B20 MnSi (space group #198)
functional: HSE06
largest local magnetic moment (spin contribution): 1.212 μB
measured: ordered moment 0.4 μB (B20, for Mn, approximate, low-temperature helical phase)

MgCuCl₄, two-dimensional crystal
functional: HSE06
largest local magnetic moment (spin contribution): 0.667 μB

Gd₁₀CoSn₃ (space group #194)
functional: PBE+U
largest local magnetic moment (spin contribution): 7.020 μB

CdCr₂As₂O₁₀ (space group #70)
functional: PBE+U
largest local magnetic moment (spin contribution): 2.520 μB

FeTl₂F₈ (space group #14)
functional: PBE+U
largest local magnetic moment (spin contribution): 4.400 μB

CrV₃O₆F₂ (space group #38)
functional: r²SCAN
largest local magnetic moment (spin contribution): 2.880 μB

AgAlMn₂O₆ (space group #123)
functional: PBEsol
largest local magnetic moment (spin contribution): 2.734 μB

Na₅MnO₄ (space group #31), spins antiparallel between neighbouring (001) planes
functional: PW91
largest local magnetic moment (spin contribution): 3.323 μB

FeCl2 (space group C2/m), -3% biaxial strain in the (001) plane
functional: rev-vdW-DF2
remark: not the ground state
largest local magnetic moment (spin contribution): 3.417 μB
E(ε) − E(0): 10.86 meV per atom
mean in-plane stress (negative in compression): -2.823 GPa
measured: unstrained FeCl2 (R-3m): ordered moment 4.2 μB (for Fe, 4.2 K)

BaPbFeBiO6 (space group F-43m)
functional: LAK
largest local magnetic moment (spin contribution): 3.082 μB

PtCo3SnS2 (space group R-3m), -1.6% uniaxial strain along [0001]
functional: PBEsol
largest local magnetic moment (spin contribution): 0.778 μB
E(ε) − E(0): 2.119 meV per atom
uniaxial stress (+ tensile, − compressive): -2.649 GPa

VAl₂O₄F (space group #145)
functional: r²SCAN
largest local magnetic moment (spin contribution): 1.880 μB